DFT results

Within DFT-PBEsol, palladium silicide in Fm3̄m (biaxial ε_∥ = +1.5%, (001) plane) is found to have a frequency of the lowest Γ-point optical mode (negative values denote imaginary frequencies) of 179.8 cm⁻¹.
Within PET-OMat-S (machine-learned potential), CoAuCuIn in F-43m is found to have a frequency of the lowest Γ-point optical mode (negative values denote imaginary frequencies) of 121.0 cm⁻¹.
Pb₂TiRuO₆ in P4/mmm was studied in MACE-MPA-0 (machine-learned potential), where its frequency of the lowest Γ-point optical mode (negative values denote imaginary frequencies) equals -90.20 cm⁻¹.
Within SevenNet-l3i5+D3(BJ) (machine-learned potential), ordered Mg₀.₈Zn₀.₂O in Immm is found to have a frequency of the lowest Γ-point optical mode (negative values denote imaginary frequencies) of 139.7 cm⁻¹.
ordered Si₀.₅Ge₀.₅ in Cm (biaxial ε_∥ = -0.8%, (010) plane) was studied in MACE-MPA-0 (machine-learned potential), where its frequency of the lowest Γ-point optical mode (negative values denote imaginary frequencies) equals 99.36 cm⁻¹.
Within SevenNet-l3i5 (machine-learned potential), GaNO₄ in P3₂21 is found to have a frequency of the lowest Γ-point optical mode (negative values denote imaginary frequencies) of 64.36 cm⁻¹.
SrRh2 in Fd-3m was studied in RPBE, where its frequency of the lowest Γ-point optical mode (negative values denote imaginary frequencies) equals 74.35 cm⁻¹.
Within PET-OMAD-S (machine-learned potential), ZrAgZnC₂ in I4̄m2 is found to have a frequency of the lowest Γ-point optical mode (negative values denote imaginary frequencies) of 70.83 cm⁻¹.
ordered Sc₀.₅In₀.₅N in R3̄m was studied in DFT-PBE, where its frequency of the lowest Γ-point optical mode (negative values denote imaginary frequencies) equals 97.30 cm⁻¹ and its relative permittivity ε_r (electronic contribution, averaged over directions) equals 9.948.
Within MACE-MPA-0 (machine-learned potential), MoPb₂ in I4/mmm is found to have a frequency of the lowest Γ-point optical mode (negative values denote imaginary frequencies) of 87.11 cm⁻¹.
TiSi₂O₆ in C222 (biaxial ε_∥ = +0.75%, (001) plane) was studied in DFT-PBEsol, where its frequency of the lowest Γ-point optical mode (negative values denote imaginary frequencies) equals -35.49 cm⁻¹, its relative permittivity ε_r (electronic contribution, averaged over directions) equals 2.766 and its isotropically averaged refractive index n(λ → ∞) equals 1.663.
Within DFT-PBEsol, YAl4N5 in I4/m is found to have a frequency of the lowest Γ-point optical mode (negative values denote imaginary frequencies) of -150.3 cm⁻¹, a relative permittivity ε_r (electronic contribution, averaged over directions) of 6.380, an isotropically averaged refractive index n(λ → ∞) of 2.526 and a birefringence (n_e − n_o) of 0.028.
Pb₃STe₂ in I4/mmm was studied in MACE-MPA-0 (machine-learned potential), where its frequency of the lowest Γ-point optical mode (negative values denote imaginary frequencies) equals -83.17 cm⁻¹.
GeHf₂C₂Sn in Imm2 was studied in PET-MAD-S 1.6 (machine-learned potential), where its frequency of the lowest Γ-point optical mode (negative values denote imaginary frequencies) equals 62.73 cm⁻¹.
Within PET-MAD-S 1.6 (machine-learned potential), B₂AlP₂As in P3m1 (uniaxially strained by +2.4% along [0001], zero transverse strain) is found to have a frequency of the lowest Γ-point optical mode (negative values denote imaginary frequencies) of 113.8 cm⁻¹.
Within DFT-PBEsol, ordered Sc₀.₅Al₀.₅N in P4/mmm (biaxial ε_∥ = +1.6%, (110) plane) (remark: doubtful) is found to have a frequency of the lowest Γ-point optical mode (negative values denote imaginary frequencies) of 65.14 cm⁻¹.